Calculations on one C atom on free-standing graphene with a divacancy whose 4 rim atoms are replaced by N and O in turn with rev-vdW-DF2 on r²SCAN+rVV10 geometries (remark: r2SCAN+rVV10 missed the one such barrier measured; only between two bound sites, not for getting free; assumes that the spin changes freely; leaving the opening costs more; changing places with one of the sheet's atoms may be far easier; partly strain, at r2SCAN+rVV10's lattice constant) yield a permeation barrier across the sheet relative to the landing site of 0.94 eV.
With RPBE on r²SCAN+rVV10 geometries, we obtain for single Cs atom on suspended monolayer h-BN with a six-atom nanopore (one ring missing) (remark: not checked against measurements; leaving the opening costs more) a through-sheet diffusion barrier from where the atom lands of 0.41 eV.